Simulation summary

MgHf3Pd4 (P4/mmm), neutral N interstitial, 32-atom cell by BEEF-vdW -> electronic DOS in a window of about ±0.4 eV centered on the Fermi energy 0.775 states/eV per atom
Nb2GaC MAX phase (P63/mmc), Cl substituting for C, 1 in 8 by r2SCAN (remark: doubtful: the cell may not be fully relaxed) -> electronic DOS in a window of about ±0.4 eV centered on the Fermi energy 0.459 states/eV per atom
rhombohedral Zr2Ti2VN5 (zirconium titanium vanadium nitride) (R-3m), Sn_{Zr}, 1 in 8 by r2SCAN+SOC (remark: doubtful: the cells may differ in a second way, such as a distortion that only some of them made, so their differences needn't come from the stated change) -> electronic DOS in a window of about ±0.4 eV centered on the Fermi energy 0.431 states/eV per atom
ZrAuZn4 (P6/mmm), neutral Zn vacancy, 36-atom cell by PBEsol -> electronic DOS in a window of about ±0.4 eV centered on the Fermi energy 0.408 states/eV per atom